Calculated properties

GeSi5 [I-4m2] was studied in PET-MAD-S 1.6 (machine-learned potential), where its softest optical mode frequency at q = 0 (negative if unstable) equals 122.0 cm-1.
dichromium tritelluride [#148] was studied in PET-OMat-S (machine-learned potential), where its softest optical mode frequency at q = 0 (negative if unstable) equals 77.42 cm-1.
Within PET-OMAD-S (machine-learned potential), GaZn6Sb [#187] is found to have a softest optical mode frequency at q = 0 (negative if unstable) of 12.91 cm-1.
Within MACE-MPA-0 (machine-learned potential), Gd2AsO2 [#139] is found to have a softest optical mode frequency at q = 0 (negative if unstable) of 13.62 cm-1.
Within PET-MAD-S 1.6 (machine-learned potential), ScV2N2I [P-6m2] is found to have a softest optical mode frequency at q = 0 (negative if unstable) of 53.74 cm-1.
GaAlNP [P3m1] was studied in DFT-PBE, where its softest optical mode frequency at q = 0 (negative if unstable) equals 75.76 cm-1.
Ag2Li [#10] (uniaxial [010] strain of +1.5%) was studied in SevenNet-l3i5 (machine-learned potential), where its softest optical mode frequency at q = 0 (negative if unstable) equals 50.68 cm-1.
Within DFT-PBEsol, A7 elemental antimony (+2.25% (0001) biaxial strain, out-of-plane dimension fixed) is found to have a softest optical mode frequency at q = 0 (negative if unstable) of 83.16 cm-1.
zinc aluminate spinel was studied in SevenNet-l3i5 (machine-learned potential), where its softest optical mode frequency at q = 0 (negative if unstable) equals 184.7 cm-1.
Within DFT-PBE, RuPt2Ni [P4/mmm] (-3.6% uniaxial strain along [110], other dimensions held) is found to have a softest optical mode frequency at q = 0 (negative if unstable) of 111.2 cm-1.
Within MACE-MPA-0+D3(BJ) (machine-learned potential), wurtzite indium monoantimonide (+1.6% (0001) biaxial strain, out-of-plane dimension fixed) is found to have a softest optical mode frequency at q = 0 (negative if unstable) of 34.93 cm-1.
Within SevenNet-l3i5 (machine-learned potential), Cu2AgNi [#160] is found to have a softest optical mode frequency at q = 0 (negative if unstable) of 53.33 cm-1.
GeSi2N4 [#6] (under 10 GPa pressure) was studied in DFT-PBE, where its softest optical mode frequency at q = 0 (negative if unstable) equals 120.8 cm-1 and its ε_∞ (isotropic average) equals 4.464.
SnSiC2 [#156] (cell parameters taken from PbSiC2) was studied in PET-MAD-S 1.6 (machine-learned potential), where its softest optical mode frequency at q = 0 (negative if unstable) equals 88.07 cm-1.
Within vdW-DF2, 3R-MoSSe (uniaxial [11-20] strain of +3%) is found to have a softest optical mode frequency at q = 0 (negative if unstable) of 171.7 cm-1.
BiSb3S3Te3 [#160] was studied in PET-OMat-S+D3(BJ) (machine-learned potential), where its softest optical mode frequency at q = 0 (negative if unstable) equals 13.12 cm-1.
Within PET-OMat-S (machine-learned potential), TiCo2Bi [Fm-3m] is found to have a softest optical mode frequency at q = 0 (negative if unstable) of 92.96 cm-1.
NbLi3S4 [#215] (+2.25% (001) biaxial strain, out-of-plane dimension fixed) was studied in optB88-vdW, where its softest optical mode frequency at q = 0 (negative if unstable) equals 97.72 cm-1.
InScN2 [#166] was studied in DFT-r2SCAN, where its softest optical mode frequency at q = 0 (negative if unstable) equals 137.8 cm-1 and its ε_∞ (isotropic average) equals 8.129.
Within DFT-PBEsol, tetragonal platinous sulfide is found to have a softest optical mode frequency at q = 0 (negative if unstable) of 107.6 cm-1.
TaSTe [#216] (cell parameters taken from ReSTe) was studied in SevenNet-0 (machine-learned potential), where its softest optical mode frequency at q = 0 (negative if unstable) equals 45.65 cm-1.
Within optB88-vdW, ZnCdTe2 [#156] is found to have a softest optical mode frequency at q = 0 (negative if unstable) of 25.34 cm-1.
Within revPBE+D3(BJ), cubic perovskite lanthanum aluminum oxide ((001) biaxial strain, ε = -2%) is found to have a softest optical mode frequency at q = 0 (negative if unstable) of 177.1 cm-1.
InBi [P4/nmm] (+2.4% uniaxial strain along [001]) was studied in DFT-PBE, where its softest optical mode frequency at q = 0 (negative if unstable) equals 41.05 cm-1.